Simulation summary

With r2SCAN meta-GGA, we obtain for Hf$_4$Ni$_3$Pd [Pmm2] an average Bader charge of Hf of 1.53 e, an average Bader charge of Ni of -1.47 e and an average Bader charge of Pd of -1.70 e. Calculations on NbPdRhRu [Pmmm] with r2SCAN meta-GGA yield a Drude plasma frequency of 5.50 eV, a square root of the mean-square Fermi velocity of 5.06 ×10⁵ m/s, an electrical resistivity times electron MFP of 8.98 ×10⁻¹⁶ Ω m², a min. plasma freq. of 4.92 eV, a maximum plasma frequency of 6.21 eV and a ρλ product along the best axis of 7.14 ×10⁻¹⁶ Ω m². With r2SCAN meta-GGA, we obtain for AlCu$_2$PdSe$_4$ [I$\bar{4}$2m] a copper electric field gradient (V$_{zz}$) of -0.53 ×10²¹ V/m², an asymmetry parameter of the electric field gradient at Cu of 0.00, a size of the Cu NMR quadrupolar coupling C$_Q$ of 2.82 MHz, a highest Cu NQR frequency of 1.41 MHz, an aluminum electric field gradient (V$_{zz}$) of -0.54 ×10²¹ V/m² and an asymmetry parameter of the electric field gradient at Al of 0.00. With r2SCAN meta-GGA, we obtain for Lu$_2$Pt [Pnma] a reflectivity at 450 nm of 45 %, a reflectivity at 550 nm of 50 %, a reflectivity at 633 nm of 49 % and a reflectivity at 650 nm of 48 %.